Calculated properties

crystal & space group & case & theory & remark & calculated minimum direct band gap [eV] \\
\hline
BAlAsBi(11$\bar{2}$0) slab & R3m, #160 & d$_{slab}$ = 5.9 Å & HSE06@PBE & doubtful: the step to a band edge, which was taken from another method's bands, may not hold here & 0.489 \\
SnSi$_{2}$Ge$_{3}$ & I$\bar{4}$m2, #119 & - & GLLB-SC & - & 0.502 \\
Ge$_{2}$N$_{2}$O(010) slab & Cmc2$_{1}$, #36 & d$_{slab}$ = 8.8 Å & PBE+D3(BJ) & - & 1.722 \\
MgCd$_{2}$PAs(11$\bar{2}$0) slab & P3m1, #156 & d$_{slab}$ = 8.4 Å & HSE06@PBE & - & 0.638 \\